We ran PET-OMat-S (machine-learned potential) on Sn2C13Si [P3m1, #156] and found that its bulk modulus is 128 GPa.

We ran rSCAN on ordered Ta1.5Nb0.5Mo [I4/mmm, #139] (I4/mmm configuration, 56% heteroatomic pairs) and found that its density of states within about 0.4 eV of the Fermi level is 0.972 states/eV per atom.

We ran DFT (PBEsol) on UWN4 [P4/mmm, #123] (+1.5% biaxial strain parallel to (001)) and found that its lowest optical phonon at the zone centre (negative if imaginary) is -535.3 cm⁻¹.

We ran hybrid DFT (HSE06) on hexagonal Y2O3 [P-3m1, #164] and found that its theoretical smallest direct gap is 6.080 eV, its shear modulus (Hill average) is 49.74 GPa, its Young's modulus (Hill average) is 134.5 GPa, its elastic constant C11 is 263.8 GPa, its elastic constant C12 is 149.1 GPa and its elastic constant C13 is 98.95 GPa. Measurements on Y2O3 (Ia-3) find a shear modulus of 69.6 GPa (ceramic, 298 K, extrapolated to zero porosity) and a Young's modulus of 174 GPa (ceramic). Measurements on Y2O3 (cubic, Ia-3) find a band gap of 5.6 eV.

When Ta2PtAl3 [R-3m, #166] is calculated with WC (remark: doubtful: it includes the strain energy of another functional's geometry), the formation energy is -0.59 eV per atom.

We ran DFT (PBEsol) on Zn4HfGeO8 [C2/m, #12] and found that its hole mass (harmonic mean over directions) is 1.905 m_e and its median energy of the optical transitions is 8.539 eV.

We ran DFT (r2SCAN) on HfZrSnSe6 [P3m1] and found that its density is 6.335 g/cm³, its mean distance to the nearest neighbour is 2.766 Å, its lattice constant a is 4.650 Å, its lattice constant c is 12.07 Å and its mean distance from the Se site to its first shell of neighbours is 3.129 Å.

We ran SevenNet-0 (machine-learned potential) on Co8Rh3 [C2/m] (remark: without LO-TO splitting) and found that its highest zone-center phonon frequency is 259 cm⁻¹.